{"formula": "3R-GaSe", "measured": "highest zone-centre phonon 307.4 cm⁻¹ (γ, single crystal, 298 K, A1 mode, Raman scattering)", "xc": "HSE06+D3", "highest Γ-point phonon frequency without LO–TO splitting (HSE06) [1/cm]": 318, "absolute Raman efficiency of the dominant line above 50 cm⁻¹ at the HSE06 level [10⁻⁹ per cm and steradian]": 4303.3, "integrated intensity of the strongest Raman mode normalized to the total spectral area, calculated with HSE06 [%]": 73, "total Raman scattering efficiency above 50 cm⁻¹ (HSE06, LO modes excluded) [10⁻⁹ per cm and steradian]": 5899.3, "position of the strongest Raman peak (HSE06) [1/cm]": 141}
{"formula": "Ba2Sc2O5", "sg": "Pbam", "xc": "hybrid DFT (HSE06)", "calculated lowest direct bandgap [eV]": 4.32, "bandgap calculated with spin–orbit coupling (SOC) [eV]": 4.17}